Simulation summary

[ωB97M-V//ωB97X-D3(BJ)] the gas-phase dissociative electron attachment e⁻ + RhH(CO)4 → Rh(CO)4⁻ + H (remark: not checked against measurements; far from the other functionals): thermochemical threshold energy at 0 K = 0.34 eV
[ωB97M-V//ωB97X-D3(BJ)] electron-induced heterolytic cleavage TaCl3Br2 → TaCl2Br2⁺ + Cl⁻ in the gas phase (remark: not checked against measurements): thermochemical threshold energy at 0 K = 7.04 eV
[CCSD(T)//ωB97X-D3(BJ)] the gas-phase dissociative ionization e⁻ + ZrMe3 → ZrMe2⁺ + CH3 + 2 e⁻ (remark: not checked against measurements): thermochemical threshold energy at 0 K = 9.39 eV
[r2SCAN-D4//ωB97X-D3(BJ)] electron-induced heterolytic cleavage SO(OH) → S(OH)⁺ + O⁻ in the gas phase (remark: not checked against measurements): thermochemical threshold energy at 0 K = 12.97 eV
[r2SCAN-D4//ωB97X-D3(BJ)] gas-phase dissociative electron attachment e⁻ + SiF2(OSiMe3) → SiF(OSiMe3)⁻ + F (remark: not checked against measurements): thermochemical threshold energy at 0 K = 4.57 eV
[CCSD(T)//ωB97X-D3(BJ)] gas-phase dissociative ionization e⁻ + TeH(OEt) → Te(OEt) + H⁺ + 2 e⁻ (remark: not checked against measurements): thermochemical threshold energy at 0 K = 16.25 eV
[ωB97M-V//ωB97X-D3(BJ)] electron-induced heterolytic cleavage HfOF2 → HfF2⁺ + O⁻ in the gas phase (remark: not checked against measurements): thermochemical threshold energy at 0 K = 13.03 eV
[CCSD(T)//ωB97X-D3(BJ)] electron-induced heterolytic cleavage C2HF → C2F⁺ + H⁻ in the gas phase, parent molecule: fluoroacetylene (remark: not checked against measurements): thermochemical threshold energy at 0 K = 16.23 eV
[CCSD(T)//ωB97X-D3(BJ)] gas-phase dissociative ionization e⁻ + NHEt → NEt⁺ (rearranged) + H + 2 e⁻, parent molecule: ethylaminyl radical (remark: not checked against measurements): thermochemical threshold energy at 0 K = 10.58 eV
[ωB97M-V//ωB97X-D3(BJ)] electron-induced heterolytic cleavage NbCl4 → NbCl3⁺ + Cl⁻ in the gas phase (remark: not checked against measurements): thermochemical threshold energy at 0 K = 8.57 eV
[PBE0-D3(BJ)//ωB97X-D3(BJ)] gas-phase DEA pathway of MnO(OH)2 with MnO(OH)⁻ as the ionic fragment and OH as the neutral fragment (remark: not checked against measurements; the double hybrid and the other functionals disagree): thermochemical threshold energy at 0 K = 1.24 eV
[PBE0-D3(BJ)//ωB97X-D3(BJ)] reaction InCl3(OH2)(g) + e⁻ → InCl2(OH2)⁻(g) + Cl(g) (remark: not checked against measurements): thermochemical threshold energy at 0 K = 0.65 eV
[B2GP-PLYP-D3(BJ)//ωB97X-D3(BJ)] reaction CHClBr(g) + e⁻ → CClBr⁻(g) + H(g) (remark: not checked against measurements): thermochemical threshold energy at 0 K = 1.92 eV
[CCSD(T)//ωB97X-D3(BJ)] gas-phase dissociative electron attachment e⁻ + AsEt3 → AsEt2 + C2H5⁻ (remark: not checked against measurements): thermochemical threshold energy at 0 K = 2.89 eV
[ωB97M-V//ωB97X-D3(BJ)] reaction ZrBr3(g) + e⁻ → ZrBr2⁻(g) + Br(g) (remark: not checked against measurements; a ground state's spin is unsure): thermochemical threshold energy at 0 K = 2.84 eV
[PBE0-D3(BJ)//ωB97X-D3(BJ)] gas-phase dissociative electron attachment e⁻ + AlH(SMe) → AlH + SMe⁻ (remark: not checked against measurements): thermochemical threshold energy at 0 K = 0.82 eV